Si–Si hydrolysis of SiH(SiH<sub>3</sub>)F-SiH<sub>3</sub> (silicon cluster model, aqueous, H<sub>3</sub>PO<sub>4</sub>-assisted), 3 further explicit waters, etchant at 1 mol/L, an alternative to the lowest path found, associative path by r2SCAN-D4/SMD//B3LYP-D4 (remark: this method missed its lab check) → Gibbs energy of activation at 25 °C taken as the largest increase from the reactants or any preceding minimum 101.7 kJ mol⁻¹
In–O bond cleavage in In(OH)<sub>2</sub>(H<sub>2</sub>O)-OIn(OH)<sub>2</sub>(H<sub>2</sub>O) (a cluster model of In<sub>2</sub>O<sub>3</sub>) by H<sub>3</sub>PO<sub>4</sub> in aqueous solution, 3 further explicit waters, etchant at 1 mol/L, an alternative to the lowest path found, a path on which the metal first binds the new group by PBE0-D3(BJ)/SMD//B3LYP-D4 (remark: this method missed its lab check; the metal has fewer neighbors than in many solids, so may react far more easily than its film; the metal may hold too few waters; ωB97M-V's barriers on metals are below measured ones; forms with a further bridge, which can be much lower, were left out) → Gibbs energy of activation at 25 °C taken as the largest increase from the reactants or any preceding minimum 54.7 kJ mol⁻¹
the aqueous cleavage of the Si-O bond of Si(NH2)2(OH)-OSiH3 (a cluster model of silicon oxynitride) by water (helped by NH3), 3 further explicit waters, etchant at 1 mol/L, a second alternative to the lowest path found, associative path by ωB97M-V/C-PCM//B3LYP-D4 (remark: this method missed its lab check) → Gibbs energy of activation at 25 °C taken as the largest increase from the reactants or any preceding minimum 81.4 kJ mol⁻¹
aqueous cleavage of the Si-N bond of Si(SiH3)(NH2)2-NHSiH3 (a cluster model of silicon-rich nitride) by HF with H3O⁺, 3 further explicit waters, etchant at 1 mol/L, its parts already together, an alternative to the lowest path found, associative path by r2SCAN-D4/SMD//B3LYP-D4 (remark: this method missed its lab check; rough, as a constrained structure stands in for a saddle; ωB97M-V's Si-N barriers are far below those from measured etch rates) → Gibbs energy of activation at 25 °C taken as the largest increase from the reactants or any preceding minimum 47.5 kJ mol⁻¹
the aqueous cleavage of the Si-N bond of Si(OH)3-NH2 (a cluster model of silicon nitride) by NH3, 3 further explicit waters, etchant at 1 mol/L, associative path by PBE0-D3(BJ)/SMD//B3LYP-D4 (remark: this method missed its lab check; ωB97M-V's Si-N barriers are far below those from measured etch rates) → Gibbs energy of activation at 25 °C taken as the largest increase from the reactants or any preceding minimum 50.4 kJ mol⁻¹, log10(k<sub>Eyring</sub>/s⁻¹) per bond at 25 °C with 1 mol/L etchant 4.0
breaking of the Si-C bond of SiF<sub>3</sub>-CH=CH<sub>2</sub> by the OH⁻ anion in aqueous solution (cluster model of an as-deposited or plasma-exposed low-k film), 3 further explicit waters, etchant at 1 mol/L, an alternative to the lowest path found, associative path by r2SCAN-D4/SMD//B3LYP-D4 (remark: this method missed its lab check; rough, as a constrained structure stands in for a saddle) → Gibbs energy of activation at 25 °C taken as the largest increase from the reactants or any preceding minimum 111.4 kJ mol⁻¹
the aqueous oxidation of the Si-Si bond of SiF3-Si(GeH3)3 (a cluster model of SiGe) by HO2⁻, 3 further explicit waters, etchant at 1 mol/L, an alternative to the lowest path found, multistep oxidation by PBE0-D3(BJ)/SMD//B3LYP-D4 (remark: this method missed its lab check; rough, as a constrained structure stands in for a saddle) → Gibbs energy of activation at 25 °C taken as the largest increase from the reactants or any preceding minimum 58.4 kJ mol⁻¹
the aqueous cleavage of the Si-O bond of Si(OH)3-OH by HF, 6 further explicit waters, etchant at 1 mol/L, associative path by r2SCAN-D4/SMD//B3LYP-D4 (remark: this method missed its lab check) → Gibbs energy of activation at 25 °C taken as the largest increase from the reactants or any preceding minimum 49.5 kJ mol⁻¹, log10(k<sub>Eyring</sub>/s⁻¹) per bond at 25 °C with 1 mol/L etchant 4.1
Ge-N scission by OH⁻ at an oxidized Ge nitride surface (aqueous, cluster model GeF<sub>3</sub>-NH<sub>2</sub>), 3 further explicit waters, etchant at 1 mol/L, an alternative to the lowest path found, associative path by ωB97M-V/SMD//B3LYP-D4 (remark: this method missed its lab check) → Gibbs energy of activation at 25 °C taken as the largest increase from the reactants or any preceding minimum 45.6 kJ mol⁻¹
the aqueous cleavage of the Si-O bond of SiF3-OSn(OH)3 (a cluster model of a silicate of Sn) by acid hydrolysis with H3O⁺, 3 further explicit waters, etchant at 1 mol/L, associative path by LC-ωPBE-D3(BJ)/SMD//B3LYP-D4 (remark: this method missed its lab check; a structure keeps a stray imaginary mode; the metal has fewer neighbors than in many solids, so may react far more easily than its film; the metal may hold too few waters; forms with a further bridge, which can be much lower, were left out) → Gibbs energy of activation at 25 °C taken as the largest increase from the reactants or any preceding minimum 35.9 kJ mol⁻¹, log10(k<sub>Eyring</sub>/s⁻¹) per bond at 25 °C with 1 mol/L etchant 6.5
Mo–N bond-breaking step in wet etching of surface-oxidized molybdenum nitride by aqueous HF with H<sub>3</sub>O⁺ (MoO<sub>2</sub>(OH)-NHMoO<sub>2</sub>OH cluster), 3 further explicit waters, etchant at 1 mol/L, its parts already together, a path on which the metal first binds the new group by r2SCAN-D4/SMD//B3LYP-D4 (remark: this method missed its lab check; the metal has fewer neighbors than in many solids, so may react far more easily than its film; the metal may hold too few waters; ωB97M-V's barriers on metals are below measured ones; forms with a further bridge, which can be much lower, were left out) → Gibbs energy of activation at 25 °C taken as the largest increase from the reactants or any preceding minimum 27.2 kJ mol⁻¹, common logarithm of the transition-state theory (TST) rate per bond per second with 1 molar pre-associated etchant at 25 °C 8.0
the aqueous cleavage of the Al-O bond of Al(OH)F(H2O)-OAl(OH)2(H2O) (a cluster model of Al2O3) by HF with H3O⁺, 3 further explicit waters, etchant at 1 mol/L, its parts already together, a path on which the metal first binds the new group by ωB97M-V/SMD//B3LYP-D4 (remark: this method missed its lab check; the metal has fewer neighbors than in many solids, so may react far more easily than its film; the metal may hold too few waters; ωB97M-V's barriers on metals are below measured ones; forms with a further bridge, which can be much lower, were left out) → Gibbs energy of activation at 25 °C taken as the largest increase from the reactants or any preceding minimum 37.3 kJ mol⁻¹, common logarithm of the transition-state theory (TST) rate per bond per second with 1 molar pre-associated etchant at 25 °C 6.3
aqueous-phase oxidation of SiH<sub>2</sub>-Si at its Si-Si bond (edge site, H-passivated Si10 cluster, (100) model) by peracetic acid with HF, 3 further explicit waters, etchant at 1 mol/L, its parts already together, multistep oxidation by LC-ωPBE-D3(BJ)/SMD//B3LYP-D4 (remark: this method missed its lab check) → Gibbs energy of activation at 25 °C taken as the largest increase from the reactants or any preceding minimum 142.2 kJ mol⁻¹, common logarithm of the transition-state theory (TST) rate per bond per second with 1 molar pre-associated etchant at 25 °C -12.1
rupture of the Si–N linkage of Si(NHSiH<sub>3</sub>)(OH)<sub>2</sub>-NHSiH<sub>3</sub>, a molecular model of silicon nitride, by HF together with HCl in aqueous medium, 3 further explicit waters, etchant at 1 mol/L, its parts already together, associative path by LC-ωPBE-D3(BJ)/SMD//B3LYP-D4 (remark: this method missed its lab check; ωB97M-V's Si-N barriers are far below those from measured etch rates) → Gibbs energy of activation at 25 °C taken as the largest increase from the reactants or any preceding minimum 24.8 kJ mol⁻¹, common logarithm of the transition-state theory (TST) rate per bond per second with 1 molar pre-associated etchant at 25 °C 8.4
the aqueous cleavage of the Si-O bond of Si(OSiH3)2(CH3)-OSiH3 (a cluster model of a low-k organosilicate) by HF with H3O⁺, 3 further explicit waters, etchant at 1 mol/L, its parts already together, a second alternative to the lowest path found, associative path by r2SCAN-D4/SMD//B3LYP-D4 (remark: this method missed its lab check) → Gibbs energy of activation at 25 °C taken as the largest increase from the reactants or any preceding minimum 85.8 kJ mol⁻¹
the aqueous oxidation of the Si-B bond of SiF3-BH3⁻ (a cluster model of boron-doped silicon) by peracetic acid, 3 further explicit waters, etchant at 1 mol/L, an alternative to the lowest path found, one-step oxidation by PBE0-D3(BJ)/SMD//B3LYP-D4 (remark: this method missed its lab check) → Gibbs energy of activation at 25 °C taken as the largest increase from the reactants or any preceding minimum 102.5 kJ mol⁻¹
neutral hydrolysis of the Si–C bond of the SiC or SiCO model cluster Si(OH)<sub>3</sub>-CH<sub>2</sub>SiH<sub>3</sub> in water, 6 further explicit waters, in pure water, an alternative to the lowest path found, dissociative path by PBE0-D3(BJ)/SMD//B3LYP-D4 (remark: this method missed its lab check; rough, as a constrained structure stands in for a saddle) → Gibbs energy of activation at 25 °C taken as the largest increase from the reactants or any preceding minimum 173.0 kJ mol⁻¹
the aqueous cleavage of the Si-O bond of Si(OH)2F-OSiH3 (a cluster model of SiO2) by H3PO4, 4 further explicit waters, etchant at 1 mol/L, an alternative to the lowest path found, associative path by r2SCAN-D4/SMD//B3LYP-D4 (remark: this method missed its lab check) → Gibbs energy of activation at 25 °C taken as the largest increase from the reactants or any preceding minimum 57.3 kJ mol⁻¹
oxidation of the Si–C bond in Si(OSiH<sub>3</sub>)<sub>2</sub>(OH)-CH<sub>3</sub> (a cluster model of a low-k organosilicate dielectric) by aqueous H<sub>2</sub>SO<sub>5</sub>, 3 further explicit waters, etchant at 1 mol/L, its parts already together, multistep oxidation by ωB97M-V/C-PCM//B3LYP-D4 (remark: this method missed its lab check; B3LYP-D4 and ωB97M-V disagree, so the saddle may be misplaced; probably too high, as this functional overestimates saddles with a long O-O bond) → Gibbs energy of activation at 25 °C taken as the largest increase from the reactants or any preceding minimum 174.6 kJ mol⁻¹, common logarithm of the transition-state theory (TST) rate per bond per second with 1 molar pre-associated etchant at 25 °C -17.8
Al-N bond breaking by H2O in the water-solvated Al(OH)<sub>2</sub>(H<sub>2</sub>O)-NH<sub>2</sub> cluster model of AlN, 3 further explicit waters, in pure water, hydrolysis by ωB97M-V/C-PCM//B3LYP-D4 (remark: this method missed its lab check; the metal has fewer neighbors than in many solids, so may react far more easily than its film; the metal may hold too few waters; ωB97M-V's barriers on metals are below measured ones) → Gibbs energy of activation at 25 °C taken as the largest increase from the reactants or any preceding minimum 27.2 kJ mol⁻¹, log10 of the per-bond transition state theory rate in s⁻¹ at 25 °C in pure H2O 8.0
reaction of H<sub>3</sub>O⁺(aq) with the GeO<sub>2</sub> model cluster Ge(OH)<sub>3</sub>-OGe(OH)<sub>3</sub> that hydrolyzes the Ge–O bond, 4 further explicit waters, etchant at 1 mol/L, associative path by ωB97M-V/SMD//B3LYP-D4 (remark: this method missed its lab check; probably too high, as the hydronium must stay beside the bond) → Gibbs energy of activation at 25 °C taken as the largest increase from the reactants or any preceding minimum 44.0 kJ mol⁻¹, log10(k<sub>Eyring</sub>/s⁻¹) per bond at 25 °C with 1 mol/L etchant 5.1, log10 of the bimolecular Eyring rate constant per bond (L mol⁻¹ s⁻¹, 25 °C, dilute limit) 5.1
the aqueous oxidation of the Si-Si bond of SiF3-SiH2CH3 (a cluster model of carbon-doped silicon) by H2O2, 3 further explicit waters, etchant at 1 mol/L, multistep oxidation by ωB97M-V/SMD//B3LYP-D4 (remark: this method missed its lab check) → Gibbs energy of activation at 25 °C taken as the largest increase from the reactants or any preceding minimum 71.1 kJ mol⁻¹, log10(k<sub>Eyring</sub>/s⁻¹) per bond at 25 °C with 1 mol/L etchant 0.3, log10 of the bimolecular Eyring rate constant per bond (L mol⁻¹ s⁻¹, 25 °C, dilute limit) 0.3
the aqueous cleavage of the B-O bond of B(OH)2-OSi(OH)3 (a cluster model of borosilicate glass) by F⁻, 4 further explicit waters, etchant at 1 mol/L, associative path by LC-ωPBE-D3(BJ)/SMD//B3LYP-D4 (remark: this method missed its lab check) → Gibbs energy of activation at 25 °C taken as the largest increase from the reactants or any preceding minimum 69.3 kJ mol⁻¹, log10(k<sub>Eyring</sub>/s⁻¹) per bond at 25 °C with 1 mol/L etchant 0.7
oxidation of the Si–Si bond in the silicon cluster model SiH(SiH<sub>3</sub>)<sub>2</sub>-SiH<sub>3</sub> by HO<sub>2</sub>⁻ in aqueous solution, 1 further explicit water, etchant at 1 mol/L, multistep oxidation by ωB97M-V/SMD//B3LYP-D4 (remark: this method missed its lab check; with so few waters the barrier may be far off) → Gibbs energy of activation at 25 °C taken as the largest increase from the reactants or any preceding minimum 29.6 kJ mol⁻¹, log10(k<sub>Eyring</sub>/s⁻¹) per bond at 25 °C with 1 mol/L etchant 7.6, log10 of the bimolecular Eyring rate constant per bond (L mol⁻¹ s⁻¹, 25 °C, dilute limit) 7.6